Simulation summary

formula, space group, system, theory, remark, ²⁷Al isotropic hyperfine coupling constant [MHz], ²⁷Al anisotropic hyperfine constant b (A∥ = a + 2b) [MHz]
wurtzite AlN, P63mc, "B on Al's site next to a vacancy of Al, charge -2, spin 1/2, about C1 symmetry, nucleus: Al with 4 N at 1.88 to 1.90 Å, 4.65 Å from the atom with the most spin", PBEsol on HSE06 geometries, the isotropic part lacks core polarization, 4.76, 0.84